First-principles data

| crystal | space group | case | theory | density of states within about 0.4 eV of the Fermi level [states/eV per atom] |
|---|---|---|---|---|
| tetragonal Mg₂Sc₂Au₂AgZn | #115 | neutral zinc antisite on the silver site, 32-atom host supercell | SOGGA11 | 0.506 |